- PbAu₂ (#12), silver dopant on a gold site (Ag_Au) (6-fold site), under +2.4% of biaxial strain in the (110) plane, 1 in 24: GGA-PBEsol (remark: doubtful: the cells may differ in a second way, such as a distortion that only some of them made, so their differences needn't come from the stated change) cell length a 9.802 Å, unit-cell edge length c 5.462 Å, avg. dopant–NN distance (6 neighbors) 2.855 Å, change in average atomic volume -0.221 %